Calculated properties

(10-10)-oriented NiAs-type BaO surface in P63/mmc, hexagonal, 9.7 Å thick film / HSE / surface energy γ 0.62 J/m²
HfPd3, (0001) film, roughly 12 Å in thickness, outermost Pd sites occupied by Pt / GGA-PBEsol / average nearest-neighbor distance 2.735 angstrom / height difference Δz between the highest and lowest atoms 9.162 angstrom / d_NN between a substituted site and the rest of the film 2.707 angstrom
HfSe3 in P21/m, monoclinic, Cd_Se (site 2 of 3), site fraction 1/24 / DFT-LDA (remark: doubtful: it includes the strain energy of another functional's geometry) / substitutional energy -0.11 eV
(110)-oriented La3Cu surface in P4/mmm, tetragonal, 12.8 Å thick film / HSE / DOS within ~0.2 eV of E_F 1.059 states/eV per atom